Computed values

Compound	Symmetry	Case	Functional	Result	observed
VPbAsO₆	P312	-	DFT (PBEsol)	harmonic mean of the directional hole effective masses 0.528 m0; G_Hill 45.35 GPa; Hill-averaged Young's modulus 119.7 GPa; c11 241.5 GPa; c12 129.2 GPa	-
calcium palladium antimonide Ca₂Pd₆Sb₃	P6̄2m	(101̄0) face, 13.2 Å film	DFT (r2SCAN)	surface formation energy 0.7 J/m2	-
nickel bismuth selenide Ni₃Bi₂Se₂	C2/m	aluminum at the nickel position (Al_Ni) (site 1 of 3), 1 in 12	AM05	density of states within about 0.4 eV of the Fermi energy 0.419 states/eV per atom	-
ilmenite TiMgO₃	-	-	PBEsol+U	theoretical Eg 3.9 eV	band gap 3.7 eV (298 K)
Zn₃Se₂Te	P3m1	neutral interstitial hydrogen (Hᵢ), 48-atom cell, from the pure elements	SevenNet-l3i5 (machine-learned potential)	ΔEf 1.0 eV	-
barium scandium silicide BaScSi	P4/nmm	antimony at the silicon position (Sb_Si), 1 in 8	DFT (PBEsol)	ΔE_sub -0.8 eV	-
lanthanum vanadium oxide LaVO₃	-	film with its surfaces parallel to the (100) planes, about 8 Å thick, with Se for the outermost O	PBEsol+DMFT	maximum dynamically screened moment of a d shell in the paramagnetic state 1.910 μ_B; largest instantaneous d-electron local moment 2.208 μ_B	-
YPt4Ge	-	(001) film, about 14 Å thick (on the ordered crystal's own axes)	hybrid DFT (HSE06)	theoretical Eg 0.0 eV	-